Calculated properties

Crystal; Space group; Method; Result
monoclinic SrFe2F6; C2/m, #12; r²SCAN+U; "density-of-states mass of conduction electrons 0.62 m0; 300 K effective density of conduction-band states N_C 1.2e+19 cm^-3; CB1–CB2 separation within the CBM spin channel 0.59 eV; m_h* (DOS) 34 m0; effective density of states at the valence band edge at 300 K 4.9e+21 cm^-3; ΔE to next VB (same spin) 0.06 eV"
tetragonal Ag2BeSiTe4; I-4, #82; r²SCAN+rVV10 shifted to the HSE06 gap; "refractive index perpendicular to the c axis at 589 nm 3.56; n_c(589 nm) 3.53"
Mg2Hf2Pt3; R-3m; r²SCAN; maximum ρλ over the transport axes 37.9 ×10⁻¹⁶ Ω m²
monoclinic HfPd2Au4; C2/m, #12; r²SCAN; "plasma frequency ω_p 3.52 eV; square root of the mean-square Fermi velocity 6.31 ×10⁵ m/s; figure of merit ρ_0λ 27.9 ×10⁻¹⁶ Ω m²; minimum plasma energy ħω_p 2.62 eV; plasma frequency along the direction where it is highest 4.27 eV; best-axis ρλ 18.4 ×10⁻¹⁶ Ω m²"
rhombohedral La8SiAs3Te4; R-3m, #166; r²SCAN+rVV10; DOS(E_F) 0.42 per eV per atom
monoclinic FeCoAs4; P2/m, #10; r²SCAN; "4p orbital population per As atom (occupied states) 3.4; E_F-referenced center of mass of the occupied As 4p partial DOS -3.78 eV"
Mg2CoGa8; P4/mmm; r²SCAN; "lightness (L*) 90; redness (a*) 0.00; b* 1; C*_ab 1"
NiThI; C2/m; r²SCAN+rVV10; "lightness (L*) 65; redness (a*) -4; b* 1; C*_ab 4"
tetragonal BaMgIr; P4/nmm, #129; r²SCAN; "electric field gradient (EFG) V_zz at barium nuclei -2.37 ×10²¹ V/m²; Ba quadrupolar asymmetry parameter η_Q 0.00; magnitude of the Ba quadrupole coupling constant 13.5 MHz; highest NQR transition frequency for Ba 6.77 MHz; electric field gradient (EFG) V_zz at magnesium nuclei -0.03 ×10²¹ V/m²"
BaCaFe4O8; P-31m; r²SCAN; "antiferromagnetic ordering temperature 700 K; magnetic transition temperature from mean-field theory (MFT) 1550 K; asymptotic Curie temperature -1420 K; magnon energy bandwidth 178 meV; maximum magnon velocity 49 km s⁻¹; minimum spin-wave velocity 6.1 km s⁻¹"
Rb3GaCl6; Cmc21; r²SCAN+rVV10; "average volume of rubidium atoms by Bader partitioning 28.3 Å^3; average volume of gallium atoms by Bader partitioning 10.8 Å^3; average volume of chlorine atoms by Bader partitioning 35.1 Å^3"
orthorhombic SrPd3O6; Cmmm, #65; r²SCAN; "ε′(633 nm) 10; absorptive part ε_2 of the complex permittivity for 633 nm light 11"